Relaxed structures from a DFT study of interstitial O near the interface of Hf0.5Zr0.5O2/SiO2 on Si(001)

They can include metastable forms and reference structures, such as a clean host or a free molecule. Learned potentials proposed many of the starting structures, and made any amorphous part.

A periodic cell (H4Hf17O131Si122Zr16, charge +1, net moment 1 μB), relaxed in r2SCAN:
290
Lattice="10.8885 0 0 0 10.8885 0 1.0861 -0.355 38.0228" pbc="T T T"
O 2.865 2.731 0.169
O 8.336 8.109 0.227
Si 4.042 3.859 0.277
Si 9.474 9.269 0.254
Si 1.601 1.73 0.41
Si 2.023 7.046 0.367
Si 4.128 9.386 0.403
Si 7.218 6.963 0.493
Si 7.526 1.799 0.556
Si 9.205 3.578 0.591
Si 0.264 8.149 1.543
Si 2.85 0.05 1.608
Si 8.501 0.023 1.715
Si 5.693 2.785 1.653
Si 3.046 5.463 1.727
Si 5.653 8.195 1.743
Si 8.334 5.377 1.798
Si 0.116 2.764 1.858
Si 4.294 1.375 2.964
Si 9.81 6.79 2.987
Si 1.554 9.53 2.991
Si 7.058 9.569 3.039
Si 1.583 4.152 3.064
Si 4.365 6.803 3.124
Si 9.803 1.292 3.192
Si 6.95 4.101 3.156
Si 5.654 0.026 4.381
Si 2.954 2.733 4.377
Si 8.371 2.703 4.447
Si 0.237 5.485 4.441
Si 2.936 8.189 4.389
Si 8.43 8.161 4.367
Si 5.668 5.465 4.535
Si 0.282 10.833 4.493
Si 1.633 1.366 5.784
Si 7.006 1.355 5.781
Si 4.278 4.075 5.798
Si 9.761 4.086 5.773
Si 1.595 6.837 5.777
Si 7.085 6.831 5.799
Si 4.314 9.541 5.757
Si 9.763 9.489 5.789
Si 8.39 -0.014 7.116
Si 0.243 2.722 7.136
Si 5.663 2.724 7.143
Si 2.937 5.464 7.138
Si 5.692 8.188 7.139
Si 2.981 0.013 7.162
Si 8.421 5.444 7.166
Si 0.233 8.151 7.165
Si 9.748 1.348 8.471
Si 4.341 1.374 8.525
Si 1.591 4.106 8.495
Si 7.032 4.073 8.495
Si 4.327 6.801 8.485
Si 9.775 6.797 8.536
Si 1.603 9.519 8.492
Si 7.058 9.538 8.506
Si 11.092 -0.031 9.83
Si 5.726 0.023 9.875
Si 8.382 2.693 9.855
Si 2.983 2.777 9.851
Si 5.68 5.436 9.861
Si 11.125 5.431 9.896
Si 2.985 8.171 9.856
Si 8.402 8.166 9.884
Si 1.59 1.366 11.081
Si 9.718 4.06 11.203
Si 1.624 6.808 11.213
Si 7.026 6.797 11.219
Si 4.387 9.527 11.192
Si 7.061 1.355 11.293
Si 4.355 4.098 11.276
Si 9.748 9.526 11.263
Si 3.001 0.077 12.415
Si 11.094 2.634 12.465
Si 8.36 5.425 12.585
Si 3.001 5.506 12.611
Si 5.72 8.173 12.621
Si 11.152 8.159 12.58
Si 8.375 -0.046 12.693
Si 5.717 2.73 12.676
Si 1.583 4.02 13.718
Si 1.706 9.593 13.752
Si 4.322 1.306 13.936
Si 9.779 6.771 13.901
Si 9.807 1.305 13.96
Si 4.291 6.924 14.033
Si 7.035 4.114 14.075
Si 7.054 9.469 14.128
Si 2.673 2.507 15.103
Si 10.991 5.158 15.077
Si 0.598 0.166 15.186
Si 8.753 2.949 15.246
Si 3.355 8.794 15.213
Si 5.171 10.405 15.23
Si 5.861 5.789 15.348
Si 8.296 7.819 15.406
O 1.602 1.38 15.605
O 9.907 4.048 15.67
O 7.098 6.772 15.764
H 0.939 5.796 16.115
O 3.105 3.286 16.454
H 5.447 -0.062 16.633
O 8.2 2.221 16.598
O 11.271 10.229 16.582
O 5.059 5.53 16.745
O 2.628 8.717 16.698
O 9.048 8.082 16.84
Si 1.381 9.357 17.545
O 6.642 3.869 17.821
O 10.127 5.836 17.814
Si 2.66 3.352 18.017
Si 9.935 7.425 18.04
Si 7.879 2.855 18.066
O 1.149 3.974 18.143
O 11.377 8.141 18.114
Si 5.346 4.784 18.154
O 2.68 1.877 18.645
O 9.308 3.468 18.571
O 3.92 4.172 18.658
Si 10.574 4.512 18.66
O 1.978 10.246 18.746
O 7.235 1.784 19.063
O 5.871 5.747 19.345
O 9.176 7.605 19.464
Si 2.041 0.743 19.599
O 11.419 1.226 19.955
O 6.334 10.378 20.001
O 10.733 4.925 20.205
O 8.976 0.434 20.306
Si 7.363 0.735 20.283
O 2.894 0.571 20.949
Si 6.366 5.403 20.855
Si 10.249 1.085 21.043
Si 9.428 7.999 21.001
O 7.828 4.761 21.072
O 8.002 8.897 21.245
O 10.583 8.996 21.31
Hf 5.881 9.031 21.371
O 5.327 4.315 21.503
O 6.378 6.883 21.566
O 7.036 1.304 21.749
O 3.255 5.811 21.723
O 9.987 2.517 21.844
Zr 9.716 4.565 21.83
O 4.099 8.308 21.988
O 9.307 6.805 22.111
O 2.926 3.167 22.201
Si 3.918 4.428 22.256
O 1.505 7.67 22.255
O 10.704 0.275 22.383
Si 2.988 7.217 22.461
O 7.565 9.021 22.651
O 5.142 10.493 22.662
Hf 3.197 1.058 22.839
Zr 11.512 9.265 23.126
O 11.294 4.853 23.159
Zr 7.545 6.753 23.418
O 2.46 10.013 23.354
Hf 6.549 0.899 23.633
O 1.533 1.835 23.669
O 4.903 2.051 23.707
O 3.819 4.656 23.91
O 8.846 4.952 23.933
O 6.452 5.099 23.88
Hf 10.387 1.579 23.984
O 8.382 2.05 24.046
O 3.306 7.24 24.129
Hf 1.83 3.84 24.183
O 5.82 7.658 24.201
Zr 4.373 9.247 24.224
O 11.432 7.873 24.73
O 10.614 -0.207 24.817
Zr 10.415 6.056 24.804
O 8.709 7.504 24.888
O 6.215 10.172 24.932
O 3.681 0.357 25.125
Zr 7.501 3.677 25.072
Hf 5.004 5.964 25.067
O 10.979 3.123 25.285
O 1.381 5.499 25.503
O 6.583 1.696 25.632
Zr 4.531 2.254 25.837
O 2.672 3.03 25.921
O 5.574 4.061 25.985
Hf 2.105 7.345 26.077
O 3.664 8.793 26.126
O 6.697 6.281 26.402
O 3.733 6.077 26.596
O 8.599 9.772 26.613
O 9.774 6.009 26.687
Zr 6.793 -0.236 26.832
O 1.435 0.821 26.945
Hf 8.276 7.603 26.883
Hf 10.499 10.472 26.851
O 7.982 3.761 26.982
O 1.226 9.144 26.954
Zr 2.989 10.501 27
O 9.914 1.507 27.108
Hf 0.894 2.759 27.186
O 4.705 0.867 27.426
O 6.493 8.794 27.643
Zr 6.476 4.929 27.971
O 1.834 6.873 28.119
O 9.918 7.93 28.149
O 7.279 1.129 28.273
O 10.376 3.934 28.281
O 2.229 3.756 28.388
Hf 8.86 2.519 28.474
O 4.883 3.617 28.471
Zr 3.31 5.485 28.565
O 8.002 6.173 28.645
Hf 9.935 5.869 28.849
O 5.178 6.39 28.945
O 2.739 9.707 28.973
O 10.574 10.354 28.951
Zr 11.673 8.529 29.073
Zr 5.594 1.87 29.286
O 0.874 1.878 29.459
O 7.269 3.469 29.491
Hf 5.752 8.321 29.478
O 5.388 10.454 29.738
O 3.706 1.49 29.974
O 11.047 6.935 30.232
Hf 2.328 2.95 30.285
O 9.221 1.885 30.374
O 2.874 5.086 30.463
O 7.358 8.192 30.477
Hf 3.586 10.352 30.61
Zr 10.857 0.497 30.686
O 9.523 4.675 30.826
O 4.388 8.458 30.988
O 11.765 9.368 30.997
O 5.817 2.509 31.341
Zr 7.894 3.249 31.502
O 1.955 0.859 31.703
O 1.024 3.679 31.742
Si 10.554 4.503 32.046
Si 7.686 8.418 32.04
O 3.471 3.358 32.169
O 7.059 4.964 32.171
Hf 11.139 7.859 32.231
O 9.148 7.865 32.321
O 9.857 0.124 32.413
O 2.372 7.211 32.357
O 7.436 9.97 32.396
Si 4.809 2.596 32.615
Zr 2.488 5.174 32.562
O 11.197 5.81 32.732
O 7.765 1.719 32.761
O 3.204 9.837 32.796
O 6.481 7.615 32.878
Si 8.374 0.255 33.031
O 4.259 1.117 33.022
Hf 4.041 7.953 33.043
Si 2.745 0.475 33.091
O 4.715 5.952 33.063
O 9.743 3.591 33.161
Si 6.362 5.96 33.199
O 5.423 3.329 33.943
O 11.2 8.714 34.029
O 1.921 0.776 34.416
O 2.409 5.207 34.533
O 7.18 5.843 34.611
O 8.22 0.057 34.655
Si 9.97 3.437 34.812
O 3.398 7.632 34.918
O 11.494 2.882 35.167
O 8.783 2.507 35.364
O 3.472 2.556 35.441
O 9.631 4.909 35.383
O 9.255 7.469 35.353
Si 1.945 1.961 35.527
Si 5.098 2.812 35.463
Si 2.431 6.471 35.537
Si 10.753 8.142 35.453
O 6.182 1.589 35.64
Si 8.484 6.06 35.56
Si 7.792 1.248 35.653
O 11.817 6.995 35.867
O 5.431 3.828 36.706
O 10.8 9.242 36.69
O 1.861 1.276 37.003
O 2.878 5.892 37
O 7.871 5.994 37.072
O 8.145 0.783 37.157
H 5.863 9.598 37.216
H 10.793 3.662 37.298
O 4.132 7.891 37.972

A periodic cell (H4Hf17O131Si122Zr16, charge -1, net moment 1 μB), relaxed in r2SCAN:
290
Lattice="10.8885 0 0 0 10.8885 0 1.0861 -0.355 38.0228" pbc="T T T"
O 2.869 2.739 0.238
Si 9.475 9.277 0.212
Si 4.052 3.86 0.292
O 8.33 8.126 0.25
Si 1.61 1.728 0.442
Si 2.019 7.051 0.351
Si 4.129 9.398 0.421
Si 7.207 6.98 0.491
Si 7.524 1.796 0.565
Si 9.2 3.582 0.615
Si 0.256 8.156 1.531
Si 2.851 0.052 1.638
Si 8.51 0.021 1.715
Si 5.696 2.786 1.674
Si 3.039 5.473 1.728
Si 8.32 5.388 1.805
Si 5.65 8.204 1.76
Si 0.111 2.765 1.879
Si 4.293 1.382 2.988
Si 9.801 6.802 2.988
Si 1.54 9.528 2.999
Si 7.058 9.579 3.048
Si 1.578 4.162 3.074
Si 4.351 6.81 3.132
Si 9.793 1.293 3.207
Si 6.942 4.11 3.171
Si 5.649 0.028 4.398
Si 2.942 2.74 4.391
Si 0.224 5.493 4.447
Si 2.92 8.19 4.4
Si 8.42 8.166 4.378
Si 8.36 2.707 4.459
Si 5.652 5.469 4.546
Si 0.269 10.832 4.505
Si 1.616 1.369 5.796
Si 6.993 1.362 5.798
Si 4.263 4.081 5.814
Si 9.746 4.092 5.783
Si 1.578 6.842 5.791
Si 7.068 6.835 5.81
Si 4.298 9.542 5.769
Si 9.748 9.494 5.805
Si 8.373 -0.008 7.131
Si 0.222 2.723 7.147
Si 2.96 0.013 7.174
Si 5.644 2.727 7.158
Si 8.4 5.445 7.177
Si 2.917 5.467 7.152
Si 0.215 8.153 7.18
Si 5.67 8.186 7.152
Si 4.319 1.374 8.537
Si 9.725 1.355 8.492
Si 1.569 4.107 8.504
Si 7.008 4.077 8.513
Si 4.303 6.804 8.506
Si 9.752 6.799 8.548
Si 1.578 9.524 8.512
Si 7.035 9.54 8.515
Si 5.7 0.018 9.886
Si 11.063 -0.029 9.854
Si 8.352 2.697 9.877
Si 2.955 2.774 9.859
Si 5.654 5.436 9.883
Si 11.101 5.429 9.903
Si 2.955 8.173 9.877
Si 8.374 8.167 9.893
Si 1.562 1.373 11.1
Si 9.691 4.07 11.22
Si 1.588 6.806 11.23
Si 7 6.804 11.236
Si 4.361 9.528 11.21
Si 7.027 1.348 11.309
Si 4.321 4.089 11.29
Si 9.708 9.524 11.284
Si 2.975 0.081 12.43
Si 11.057 2.639 12.48
Si 8.344 5.446 12.606
Si 2.964 5.495 12.624
Si 11.106 8.15 12.598
Si 5.69 8.171 12.643
Si 8.327 -0.055 12.721
Si 5.677 2.717 12.691
Si 1.529 4.034 13.742
Si 1.675 9.582 13.739
Si 4.279 1.303 13.972
Si 9.771 1.3 13.966
Si 9.733 6.796 13.961
Si 4.268 6.899 14.041
Si 7.014 4.11 14.054
Si 6.998 9.463 14.173
Si 2.61 2.507 15.119
Si 10.94 5.168 15.125
Si 0.555 0.136 15.185
Si 3.284 8.736 15.219
Si 8.705 2.941 15.252
Si 5.094 10.381 15.272
Si 5.839 5.747 15.356
Si 8.239 7.834 15.496
O 1.552 1.357 15.58
O 9.845 4.052 15.664
O 7.052 6.752 15.782
H 0.86 5.796 16.188
O 8.099 2.184 16.546
O 2.985 3.298 16.465
O 2.479 8.544 16.641
O 11.232 10.183 16.557
H 5.378 -0.089 16.672
O 5.044 5.384 16.711
O 8.934 8.14 16.932
Si 1.329 9.304 17.546
O 6.381 3.547 17.898
O 9.986 5.933 17.911
Si 2.49 3.367 18.028
Si 7.772 2.719 18.072
O 0.972 3.976 18.074
Si 5.228 4.652 18.157
Si 9.787 7.517 18.207
O 11.255 8.208 18.217
O 9.124 3.546 18.437
O 2.562 1.894 18.641
O 3.735 4.222 18.648
O 2.116 10.212 18.602
Si 10.415 4.537 18.675
O 7.339 1.472 18.965
O 5.844 5.629 19.27
Si 2 0.666 19.544
O 9.009 7.801 19.591
O 11.318 0.936 19.747
O 6.416 10.017 19.93
O 8.975 -0.045 20.228
Si 7.412 0.405 20.193
O 10.662 4.881 20.205
Si 10.122 0.949 20.837
Si 6.291 5.262 20.804
O 2.82 0.518 20.903
O 9.507 2.419 21.006
O 7.707 4.572 21.015
Si 9.185 8.05 21.207
O 5.2 4.209 21.405
Hf 5.861 8.817 21.404
O 6.295 6.713 21.51
O 7.072 1.046 21.625
O 10.368 9.01 21.584
Zr 9.596 4.276 21.759
O 3.092 5.697 21.824
O 4.016 8.165 21.781
O 9.297 6.611 21.988
O 7.818 8.627 21.983
O 2.874 3.066 22.213
O 10.703 0.507 22.296
Si 3.859 4.335 22.262
O 1.44 7.673 22.317
Si 2.921 7.177 22.466
O 5.212 10.35 22.619
Hf 3.215 0.955 22.818
O 11.049 3.478 22.926
Zr 11.5 9.31 23.209
Zr 7.647 6.714 23.314
O 2.549 9.924 23.348
Hf 6.605 0.863 23.542
O 4.942 1.967 23.586
O 1.697 1.589 23.88
O 8.451 2.149 23.876
O 3.922 4.503 23.908
O 9.02 4.99 23.92
O 6.555 5.084 23.899
Hf 10.492 1.681 23.974
O 5.851 7.662 23.995
Hf 1.827 3.72 24.14
O 3.36 7.249 24.111
Zr 4.415 9.221 24.264
O 1.379 5.582 24.609
O 10.625 -0.193 24.782
O 8.647 7.619 24.809
O 11.372 7.997 24.802
O 6.307 10.171 24.854
Hf 5.023 5.951 25.02
Zr 10.372 6.187 25.044
O 3.81 0.316 25.12
Zr 7.616 3.695 25.065
O 11.046 3.144 25.421
O 6.658 1.723 25.518
Zr 4.559 2.321 25.698
O 2.705 3.05 25.929
O 5.641 4.065 25.967
Hf 2.105 7.281 26.085
O 3.722 8.774 26.15
O 6.492 6.424 26.435
O 3.607 5.9 26.484
O 8.526 9.902 26.53
O 9.132 5.911 26.551
Zr 6.757 -0.103 26.769
Hf 8.119 7.753 26.82
Hf 10.484 10.397 26.801
O 1.445 0.801 26.901
O 1.305 9.167 26.933
O 7.943 3.681 27.019
O 11.532 6.174 26.952
Zr 3.02 10.525 26.965
O 9.929 1.453 27.138
Hf 0.953 2.73 27.25
O 4.724 1.029 27.382
O 6.432 8.918 27.616
O 9.909 8.085 27.832
Zr 6.564 5.013 27.977
O 7.27 1.164 28.273
O 10.356 3.928 28.262
O 2.257 3.819 28.405
O 2.461 7.326 28.358
Hf 8.89 2.495 28.471
Hf 10.03 5.938 28.46
O 4.945 3.767 28.554
Zr 3.401 5.585 28.578
O 8.024 6.271 28.667
O 10.612 10.363 28.931
O 5.24 6.456 28.962
Zr 0.885 8.561 28.987
O 2.692 9.967 28.986
Zr 5.61 1.97 29.253
Hf 5.724 8.409 29.445
O 0.905 1.91 29.459
O 7.307 3.466 29.526
O 5.368 10.526 29.712
O 3.744 1.589 30.012
O 11.009 6.966 30.024
Hf 2.354 3.017 30.27
O 9.232 1.809 30.375
O 7.337 8.329 30.444
O 2.853 5.129 30.476
Zr 10.88 0.492 30.641
Hf 3.592 10.451 30.611
O 9.525 4.543 30.931
O 4.382 8.537 30.993
O 0.922 9.347 30.955
O 5.868 2.47 31.376
Zr 7.936 3.244 31.49
O 1.978 0.862 31.72
O 1.082 3.646 31.809
Si 7.69 8.455 32.004
Si 10.594 4.448 32.094
Hf 11.124 7.838 32.113
O 3.538 3.412 32.165
O 7.054 4.942 32.197
O 2.375 7.237 32.339
O 9.143 7.863 32.255
O 9.913 0.086 32.413
Zr 2.519 5.196 32.533
O 7.465 9.987 32.461
Si 4.843 2.611 32.616
O 11.224 5.818 32.669
O 7.855 1.74 32.828
O 6.498 7.622 32.837
O 3.217 9.864 32.869
Si 8.446 0.263 33.044
Hf 4.035 7.989 32.999
Si 2.747 0.499 33.112
O 4.253 1.16 33.076
O 4.72 5.98 33.071
Si 6.367 5.977 33.178
O 9.849 3.578 33.287
O 5.443 3.335 33.969
O 11.192 8.662 33.962
O 1.913 0.821 34.437
O 2.402 5.21 34.534
O 7.178 5.871 34.613
O 8.312 0.067 34.687
Si 10.016 3.456 34.907
O 3.407 7.65 34.919
O 11.535 2.916 35.315
O 9.254 7.478 35.361
Si 10.762 8.133 35.397
O 3.509 2.545 35.517
O 8.837 2.519 35.484
Si 5.133 2.802 35.469
O 9.629 4.925 35.475
Si 2.441 6.486 35.507
Si 1.976 1.969 35.57
Si 8.473 6.076 35.561
Si 7.839 1.248 35.664
O 6.226 1.588 35.66
O 11.828 7.013 35.879
O 5.46 3.811 36.735
O 10.793 9.242 36.655
O 1.895 1.243 37.04
O 2.885 5.907 36.991
O 7.837 6.037 37.078
O 8.138 0.757 37.188
H 5.864 9.621 37.241
H 10.819 3.691 37.348
O 4.131 7.906 37.999

A periodic cell (H4Hf17O131Si122Zr16, charge -1, net moment 1 μB), relaxed in r2SCAN:
290
Lattice="10.8885 0 0 0 10.8885 0 1.0861 -0.355 38.0228" pbc="T T T"
O 2.855 2.733 0.216
Si 4.029 3.864 0.299
O 8.314 8.115 0.266
Si 9.459 9.267 0.264
Si 1.585 1.736 0.429
Si 1.998 7.035 0.368
Si 4.106 9.382 0.416
Si 7.194 6.966 0.507
Si 7.508 1.795 0.558
Si 9.185 3.575 0.606
Si 0.242 8.139 1.548
Si 2.826 0.045 1.616
Si 8.481 0.02 1.72
Si 5.677 2.779 1.662
Si 3.02 5.462 1.74
Si 8.307 5.372 1.807
Si 5.628 8.192 1.758
Si 0.092 2.759 1.875
Si 4.273 1.368 2.971
Si 9.786 6.783 2.993
Si 1.53 9.52 2.997
Si 7.035 9.567 3.046
Si 1.558 4.149 3.077
Si 4.337 6.799 3.136
Si 9.776 1.285 3.204
Si 6.927 4.093 3.167
Si 5.626 0.016 4.387
Si 2.927 2.722 4.379
Si 0.206 5.477 4.447
Si 2.906 8.18 4.397
Si 8.401 8.151 4.368
Si 8.343 2.693 4.455
Si 5.639 5.454 4.54
Si 0.253 10.82 4.497
Si 6.975 1.343 5.787
Si 1.604 1.354 5.786
Si 4.248 4.062 5.802
Si 9.731 4.076 5.779
Si 1.563 6.828 5.784
Si 7.057 6.82 5.801
Si 4.284 9.53 5.763
Si 9.732 9.475 5.792
Si 8.355 -0.032 7.114
Si 0.211 2.706 7.134
Si 5.629 2.708 7.145
Si 2.901 5.447 7.136
Si 5.659 8.171 7.138
Si 2.947 -0.001 7.164
Si 8.386 5.43 7.167
Si 11.087 8.137 7.169
Si 9.714 1.33 8.465
Si 4.308 1.357 8.529
Si 1.556 4.088 8.495
Si 6.995 4.058 8.496
Si 4.291 6.782 8.48
Si 9.74 6.781 8.539
Si 1.567 9.506 8.494
Si 7.022 9.52 8.507
Si 11.053 -0.046 9.83
Si 8.344 2.669 9.843
Si 2.945 2.756 9.849
Si 2.947 8.149 9.847
Si 5.686 -0.003 9.876
Si 5.635 5.416 9.859
Si 11.089 5.409 9.893
Si 8.361 8.144 9.883
Si 1.554 1.349 11.082
Si 9.678 4.031 11.191
Si 1.59 6.788 11.207
Si 6.978 6.775 11.215
Si 4.344 9.497 11.191
Si 7.024 1.334 11.284
Si 4.309 4.077 11.278
Si 9.706 9.507 11.258
Si 2.954 0.042 12.41
Si 11.057 2.619 12.463
Si 8.307 5.385 12.562
Si 2.957 5.488 12.617
Si 5.67 8.141 12.625
Si 11.111 8.134 12.565
Si 8.332 -0.067 12.687
Si 5.673 2.7 12.665
Si 1.528 4.016 13.73
Si 1.661 9.558 13.752
Si 4.28 1.271 13.919
Si 9.777 1.278 13.945
Si 9.723 6.738 13.853
Si 6.989 4.078 14.062
Si 4.253 6.886 14.054
Si 7.001 9.447 14.116
Si 2.638 2.485 15.076
Si 10.914 5.15 15.084
Si 0.557 0.134 15.193
Si 8.701 2.904 15.23
Si 3.3 8.755 15.227
Si 5.119 10.376 15.233
Si 5.828 5.739 15.371
Si 8.256 7.791 15.36
O 1.563 1.359 15.558
O 9.818 4.042 15.646
O 7.064 6.742 15.722
H 0.794 5.83 16.143
O 3.091 3.254 16.413
O 8.152 2.109 16.53
H 5.408 -0.077 16.627
O 11.247 10.222 16.592
O 9.058 8.065 16.736
O 2.552 8.657 16.687
O 5.081 5.455 16.775
Si 1.333 9.324 17.575
O 6.45 3.558 17.755
O 1.033 3.947 17.939
Si 7.801 2.693 18.03
Si 2.555 3.333 17.962
O 10.006 5.874 17.963
Si 9.81 7.485 18.081
O 11.296 8.134 18.123
Si 5.294 4.621 18.166
O 9.188 3.445 18.438
O 2.578 1.856 18.578
O 3.797 4.159 18.626
Si 10.486 4.446 18.62
O 2.003 10.214 18.727
O 7.297 1.534 18.999
O 8.906 7.926 19.334
O 5.939 5.47 19.355
Si 2.029 0.717 19.593
O 11.394 1.135 19.931
O 6.504 10.107 20.046
O 10.809 4.595 20.163
Si 7.417 0.549 20.292
O 9.019 0.265 20.356
O 2.905 0.614 20.923
Si 6.418 5.156 20.897
Si 9.236 8.02 20.951
Si 10.279 0.96 21.076
O 7.797 4.348 21.068
O 10.542 8.88 21.134
Hf 5.963 8.811 21.448
O 9.149 6.466 21.45
O 6.41 6.665 21.506
O 5.315 4.137 21.556
O 7.055 1.228 21.697
O 3.327 5.756 21.732
O 4.082 8.259 21.749
Zr 9.722 4.501 21.801
O 10.025 2.384 21.871
O 7.961 8.646 21.863
O 1.552 7.583 22.213
O 2.866 3.177 22.279
Si 3.932 4.375 22.316
O 10.766 0.147 22.397
Si 3.056 7.196 22.399
O 5.304 10.378 22.644
Hf 3.125 1.004 22.869
Zr 11.37 9.037 23.034
O 11.32 4.852 23.139
Zr 7.827 6.9 23.278
O 9.88 7.646 23.347
O 2.538 9.956 23.329
Hf 6.554 0.937 23.602
O 1.521 1.807 23.709
O 4.872 2.009 23.666
O 8.948 5.035 23.891
O 6.591 5.225 23.892
O 5.916 7.8 23.863
Hf 10.396 1.555 23.953
O 8.388 2.115 24.003
O 3.889 4.642 23.96
O 3.436 7.262 24.066
Hf 1.818 3.872 24.191
Zr 4.379 9.285 24.191
Zr 10.49 6.243 24.765
O 10.53 -0.176 24.875
O 0.814 7.973 24.884
O 6.27 10.239 24.936
Zr 7.595 3.763 25.028
Hf 5.133 6.075 24.98
O 3.699 0.381 25.137
O 8.409 7.509 25.107
O 10.981 3.092 25.291
O 1.438 5.528 25.474
O 6.607 1.764 25.607
Zr 4.569 2.341 25.79
O 2.686 3.035 25.942
O 5.66 4.125 25.934
Hf 2.229 7.347 26.128
O 3.759 8.811 26.137
O 6.568 6.431 26.512
O 3.829 6.038 26.576
O 9.84 6.129 26.705
O 8.615 9.83 26.734
Zr 6.818 -0.152 26.811
Hf 10.546 10.483 26.87
O 1.466 0.844 26.984
O 8.02 3.84 26.98
Hf 8.237 7.686 27.009
O 1.309 9.195 27.047
Zr 3.041 10.538 26.987
O 9.947 1.523 27.188
Hf 0.906 2.777 27.169
O 4.732 0.947 27.426
O 6.447 8.915 27.698
Zr 6.483 4.985 27.926
O 1.902 6.886 28.154
O 9.978 8.004 28.215
O 7.285 1.211 28.272
O 10.404 3.977 28.289
O 4.895 3.684 28.441
O 2.231 3.781 28.405
Hf 8.873 2.587 28.47
Zr 3.368 5.484 28.537
O 8.041 6.186 28.661
Hf 9.991 5.928 28.798
O 5.18 6.449 29.005
O 2.842 9.728 29.003
O 10.625 10.389 29.003
Zr 0.854 8.569 29.097
Zr 5.603 1.918 29.272
O 0.873 1.921 29.512
O 7.257 3.504 29.51
Hf 5.712 8.381 29.492
O 5.41 10.556 29.821
O 3.706 1.556 29.986
Hf 2.33 2.998 30.292
O 11.095 6.959 30.26
O 9.214 1.921 30.388
O 2.904 5.112 30.475
O 7.336 8.228 30.472
Hf 3.602 10.432 30.643
Zr 10.861 0.54 30.696
O 9.519 4.692 30.866
O 0.928 9.407 31.034
O 4.409 8.536 31.059
O 5.814 2.555 31.365
Zr 7.896 3.283 31.484
O 1.977 0.897 31.743
O 1.033 3.728 31.769
Si 7.684 8.462 32.026
Si 10.556 4.539 32.074
O 3.467 3.395 32.212
O 7.073 4.998 32.2
Hf 11.141 7.89 32.21
O 9.15 7.923 32.312
O 9.863 0.16 32.444
O 2.376 7.257 32.382
O 7.434 10.015 32.392
Zr 2.489 5.218 32.536
Si 4.812 2.641 32.633
O 7.769 1.766 32.792
O 11.192 5.85 32.765
O 6.503 7.656 32.898
O 3.216 9.88 32.878
Si 8.373 0.296 33.028
Si 2.755 0.517 33.127
O 4.268 1.167 33.078
O 4.725 5.999 33.081
Hf 4.042 7.999 33.058
O 9.769 3.618 33.207
Si 6.368 6.005 33.202
O 5.421 3.372 33.974
O 11.2 8.726 34.046
O 1.916 0.823 34.448
O 2.416 5.221 34.533
O 7.168 5.877 34.635
O 8.205 0.079 34.66
Si 9.972 3.465 34.84
O 3.402 7.653 34.96
O 11.494 2.924 35.232
O 8.797 2.523 35.41
O 9.616 4.926 35.435
O 9.252 7.486 35.389
O 3.472 2.588 35.5
Si 5.096 2.844 35.478
Si 2.433 6.479 35.532
Si 10.758 8.146 35.456
Si 1.943 1.999 35.554
Si 8.471 6.081 35.574
Si 7.789 1.269 35.653
O 6.181 1.623 35.671
O 11.818 7.003 35.895
O 5.425 3.847 36.742
O 10.792 9.243 36.711
O 1.85 1.295 37.029
O 2.865 5.882 37.008
O 7.845 6.014 37.089
O 8.13 0.781 37.164
H 5.843 9.594 37.231
H 10.79 3.67 37.326
O 4.109 7.886 37.998
